First-principles data

We ran r2SCAN on a (11-20)-oriented surface of Ba2PI (space group R-3m, rhombohedral) (film 9.4 angstroms in thickness) and found that its ionization potential (IP) is 3.10 eV.